Calculated properties

Within optB88-vdW//r²SCAN+rVV10, the reaction SiH(NMe2)3 → Si(NMe2)3* + H* (SiH(NMe2)3 = tris(dimethylamino)silane) at a full inhibitor layer of aniline (bound by aniline → C6H6N* + ½ H2; 2.0 per nm²) on W(110) (clean surface) (supercell area of 1.48 nm²) (remark: not checked against measurements) is found to have a transition-state energy (relative to the separated reactants) of -0.32 eV and a reaction energy (from the separated reactants to the adsorbed products) of -0.73 eV. The reaction Mo(CO)6 → Mo(CO)5* + CO at a full inhibitor layer of hexafluoroacetylacetone (enol) (bound by Hhfac + OH* → C5HO2F6* + H2O; 2.7 per nm²), less one molecule per cell, on a-Al₂O₃ (7.2 OH/nm²) (supercell area of 1.11 nm²) was studied in optB88-vdW//r²SCAN+rVV10 (remark: not checked against measurements; an unconfirmed saddle; one patch of a glass that a learned potential made; the slab has a lower form), where its transition-state energy (relative to the separated reactants) equals 1.25 eV and its activation barrier (from the adsorbed state) equals 1.96 eV. Within r²SCAN on r²SCAN+rVV10 geometries, the reaction Si-H + HCl → Si-Cl + H2 of one molecule with one Si-H bond in non-crystalline SiC hydrogenated to 42 at.% H (cell formula Si₄₀C₄₄H₆₀) (for a single site chosen for its low-energy transition state, bond length 1.49 Å, the Si under attack bound to 1 H and 3 C and the departing H to 1 Si) (remark: barely checked against measurements; the glass is a bond-switching model; probably about 0.2 eV too low, to judge by coupled cluster on molecules) is found to have a transition-state energy (relative to the free gas and the empty glass) of 1.00 eV and an activation barrier (from the molecule's lowest state beside the bond) of 0.90 eV. Within rev-vdW-DF2//r²SCAN+rVV10, the reaction O-H* + Ru(tmm)(CO)3 → O-Ru(CO)3(tmm·H)* (Ru(tmm)(CO)3 = tricarbonyl(trimethylenemethane)ruthenium) at a full inhibitor layer of (dimethylamino)trimethylsilane (bound by SiMe3(NMe2) + H* → SiC3H9* + C2H7N; 3.9 per nm²), less one molecule per cell, on amorphous Ta2O5 with 4.7 OH per nm² (1.27 nm² cell) (remark: not checked against measurements; one patch of a glass that a learned potential made; the slab has a lower form) is found to have a transition-state energy (relative to the separated reactants) of 1.52 eV, an activation barrier (from the adsorbed state) of 1.99 eV, a shift of the transition-state energy by the inhibitor (inhibited less uninhibited surface, each at its best site) of 1.19 eV and a reaction energy (from the separated reactants to the adsorbed products) of 0.72 eV. Within ωB97M-V//r²SCAN+rVV10, the reaction [CHO2]* + Ru(EtCp)2 → EtCp* + [CHO2]Ru(EtCp) (Ru(EtCp)2 = bis(ethylcyclopentadienyl)ruthenium) at a full inhibitor layer of HCOOH (bound by HCOOH + OH* → CHO2* + H2O; 4.1 per nm²), less one molecule per cell, on a-SiO₂ (4.1 OH/nm²) (supercell area of 1.45 nm²) (remark: not checked against measurements; from a constrained structure, not a true saddle; one patch of a glass that a learned potential made; the constraint may raise the top; the slab has a lower form) is found to have a transition-state energy (relative to the separated reactants) of 2.81 eV and an activation barrier (from the adsorbed state) of 3.76 eV. The reaction Si-O + HCl → Si-Cl + H-O of one molecule with one Si-O bond in amorphous silicon oxyfluoride (SiOF) whose F atomic fraction is 7% (represented by Si₃₆F₈O₆₈) (lowest identified by screening such bonds) was studied in rev-vdW-DF2 on r²SCAN+rVV10 geometries (remark: barely checked against measurements; the glass is a bond-switching model; probably about 0.2 eV too low, to judge by coupled cluster on molecules), where its transition-state energy (relative to the free gas and the empty glass) equals 0.83 eV. Within r²SCAN+rVV10, the reaction N-H* + HfCp(NMe2)3 → N-Hf(C5H5)(NMe2)2* + HNMe2 (HfCp(NMe2)3 = (cyclopentadienyl)tris(dimethylamido)hafnium) at a full inhibitor layer of acetylacetone (enol) (bound by Hacac + NH2* → C5H7O2* + NH3; 3.4 per nm²), less one molecule per cell, on amorphous Si3N4 with 4.3 NH2 and 4.3 NH per nm² (1.16 nm² cell) (remark: not checked against measurements; from a constrained structure, not a true saddle; its edge-sharing tetrahedra may be unusually reactive; one patch of a glass that a learned potential made; the slab has a lower form) is found to have a transition-state energy (relative to the separated reactants) of 1.32 eV, an activation barrier (from the adsorbed state) of 2.23 eV and a shift of the transition-state energy by the inhibitor (inhibited less uninhibited surface, each at its best site) of 1.80 eV. Within rev-vdW-DF2//r²SCAN+rVV10, the reaction [C6H15O3Si]* + Hf(NMe2)4 → NMe2* + [C6H15O3Si]Hf(NMe2)3* (Hf(NMe2)4 = tetrakis(dimethylamido)hafnium) at a full inhibitor layer of trimethoxy(propyl)silane (bound by Si(nPr)(OMe)3 → SiC6H15O3* + ½ H2; 1.9 per nm²) on Ru(0001) (clean surface) (supercell area of 1.57 nm²) (remark: not checked against measurements; an unconfirmed saddle) is found to have a transition-state energy (relative to the separated reactants) of 1.43 eV and an activation barrier (from the adsorbed state) of 2.07 eV.